Calculated properties

formula & space group & functional & result \\
\hline
tetragonal WTiN₂ & P4/mmm & DFT (r2SCAN) & imaginary part of the interband dielectric function at 0.5 eV 98; imaginary part of the interband dielectric function at 0.75 eV 52; imaginary part of the interband dielectric function at 1 eV 28; imaginary part of the interband dielectric function at 1.25 eV 17; imaginary part of the interband dielectric function at 1.5 eV 13; imaginary part of the interband dielectric function at 2 eV 5.8 \\
orthorhombic InNi₂P & Pmmn & DFT (r2SCAN) & imaginary part of the interband dielectric function at 3 eV 13; imaginary part of the interband dielectric function at 5 eV 9.0 \\
rhombohedral InIr₈La₃ & R3m & DFT (r2SCAN) & imaginary part of the interband dielectric function at 0.5 eV 78; imaginary part of the interband dielectric function at 0.75 eV 55; imaginary part of the interband dielectric function at 1 eV 54; imaginary part of the interband dielectric function at 1.25 eV 49; imaginary part of the interband dielectric function at 1.5 eV 51; imaginary part of the interband dielectric function at 2 eV 29 \\
ZrNiAl & P-62m & DFT (r2SCAN) & imaginary part of the interband dielectric function at 3 eV 18; imaginary part of the interband dielectric function at 5 eV 7.8 \\